Simulation summary

Formula, System, Method, Remark, Result
"thermal ALD of CoSi2 on Si-terminated CoSi2(111) from CoCl2, then SiH2I2", "doses: 10 Pa for 2 s then 100 Pa for 10 s, with 5 s purges", a mean-field microkinetic model on r²SCAN+rVV10//rev-vdW-DF2 (worse than guessing on published processes), "this model missed its lab check; growth from the precursor alone may be false; some by-products' volatility is assumed; saturation is unsure, as dense layers rebuild the surface; no growth of CoSi2, with solid CoCl2 favoured; that may be false, as this functional puts deposition too far uphill", net growth per cycle of cobalt at a deposition temperature of 100 °C 0.00 atoms/nm²; net growth per cycle of silicon at a deposition temperature of 100 °C 0.00 atoms/nm²
"thermal ALD of CoSi on Co/Si-terminated CoSi(100) from Co(Me-amd)2, then Si3H8", "doses: 10 Pa for 2 s then 100 Pa for 10 s, with 5 s purges, Me-amd: N,N'-dimethylacetamidinate", a mean-field microkinetic model on RPBE//rev-vdW-DF2 (worse than guessing on published processes), "this model missed its lab check; growth from the precursor alone may be false; the precursor already loosens a ligand as it lands; the model has no sink for the precursor's carbon, so any that stays limits growth; unlimited, CVD-like growth from an endless supply of gas, off the film's composition, with solid C favoured", net growth per cycle of cobalt at a deposition temperature of 100 °C 3.0 atoms/nm²; net growth per cycle of silicon at a deposition temperature of 100 °C 5.9 atoms/nm²; net growth per cycle of cobalt at a deposition temperature of 300 °C 66 atoms/nm²; net growth per cycle of silicon at a deposition temperature of 300 °C 130 atoms/nm²; net growth per cycle of cobalt at a deposition temperature of 400 °C 180 atoms/nm²; net growth per cycle of silicon at a deposition temperature of 400 °C 360 atoms/nm²